{"formula": "Cd1 Mg1 O3 Zn1", "sg": "P3m1, trigonal", "case": "neutral V_O defect (next to 1 Mg and 3 Zn), 24-atom host supercell", "xc": "HSE06@PBE", "theoretical largest energy gap near the Fermi level [eV]": 0.609, "theoretical highest occupied to lowest unoccupied eigenvalue gap [eV]": 0.609}
{"formula": "S1 Se1 Ti1", "sg": "P63mc, hexagonal", "case": "sheet, 1 monolayer", "xc": "optB88-vdW", "remark": "doubtful", "vacuum work function [eV]": 5.59}
{"formula": "Al3 Ni1 Pt1", "sg": "P3m1, trigonal", "xc": "DFT-LDA", "remark": "doubtful: it includes the strain energy of another functional's geometry", "formation energy from the elements [eV per atom]": -0.83}
{"formula": "RuO2", "sg": "P42/mnm", "case": "Ir substituting for Ru, 1 in 8", "xc": "DFT (PBEsol)", "a-axis length [Å]": 4.467, "cell parameter along the c axis [Å]": 3.105, "average nearest-neighbor distance at the 6-coordinate dopant site [Å]": 1.979, "ΔV/V (per-atom volumes) [%]": 0.384}